Calculations on the O atom (of those within 4 Å) whose 1s level changes most at an O vacancy holding one H (charge +1) in low-density a-InGaZnO₄ model with ρ = 5.53 g·cm⁻³ with LAK ΔSCF on r2SCAN geometries (remark: not checked against measurements; a learned potential made the glass; some sites aren't minima in HSE06; some sites include a lasting rearrangement of the glass) yield a scatter (1σ) of the core-level O 1s binding-energy shift (over 24 sites) of 0.52 eV.